Simulation summary

C2P2Ti3V (P3m1), neutral vanadium antisite on the titanium site (site 3 of 3), 32-atom cell / PBEsol+DMFT / maximum long-time d-shell magnetic moment in the paramagnetic phase: 0.169 Bohr magnetons / maximum short-time (τ = 0) d-shell moment: 1.791 Bohr magnetons